compound	space group	case	functional	remark	result
Fe3Ga3N4Cl4	No. 44	+1.6% (001) biaxial strain	DFT-PBEsol	-	density of states N(E) averaged over approximately EF ± 0.4 eV 0.470 states/eV per atom; DOS spin polarization near EF -19.63 %; maximum local spin moment 3.378 μB; E_strained − E_unstrained 3.198 meV atom⁻¹; mean biaxial stress (tension positive) 2.242 GPa
stannite Cu2HgSiTe4	-	-	DFT-PBEsol	-	theoretical energy band gap 0.00 eV
Ru8N5	No. 123	-	DFT (LDA)	-	density of states N(E) averaged over approximately EF ± 0.4 eV 1.161 states/eV per atom
ordered ZnS0.5Se0.5	No. 160	-	DFT-PBEsol	-	mean atomic volume 20.7 Å³/atom
hexagonal La2O3	-	+2% uniaxial strain parallel to [0001]	r²SCAN+D3(BJ)	doubtful	average electron effective mass 1.39 m_e
FeCoSi4	R-3m	-	DFT (r2SCAN)	-	density of states N(E) averaged over approximately EF ± 0.2 eV 0.558 states/eV per atom
FeBr2	-	two-dimensional structure, +2% in-plane biaxial strain	DFT-PBE	-	density of states N(E) averaged over approximately EF ± 0.2 eV 1.064 states/eV per atom; DOS spin polarization near EF -100 %; maximum local spin moment 3.508 μB; E_strained − E_unstrained 5.837 meV atom⁻¹; avg. in-plane σ2D (tension > 0) 0.805 N/m
matlockite-type BaFCl	P4/nmm	-	r²SCAN+D3(BJ)	-	εs 8.0